First-principles data

## Al$_{6}$As$_{3}$N$_{2}$P (space group P31m, #157)
r²SCAN results
ΔE$_{mix}$ vs. P3m1 Al$_{2}$PAs and P3m1 Al$_{2}$NAs: -32.10 meV per atom